| formula | case | functional | remark | result |
|---|---|---|---|---|
| a 4-layer stack of MoS2 in AbA BcB CbC BcB stacking | sites lettered from the bottom, anions in capitals | r²SCAN+rVV10 | - | spacing between the facing atomic planes of layers 1 and 2 (from the bottom) 3.097 Å; spacing between the facing atomic planes of layers 2 and 3 (from the bottom) 3.109 Å; spacing between the facing atomic planes of layers 3 and 4 (from the bottom) 3.117 Å |
| 5-layer stack of BN in Ab Bc Cb Ac Ca stacking | registry given bottom first, anions in caps | optB86b-vdW | not checked against measurements | spacing between the facing atomic planes of layers 1 and 2 (from the bottom) 3.259 Å; spacing between the facing atomic planes of layers 2 and 3 (from the bottom) 3.267 Å; spacing between the facing atomic planes of layers 3 and 4 (from the bottom) 3.248 Å; spacing between the facing atomic planes of layers 4 and 5 (from the bottom) 3.271 Å |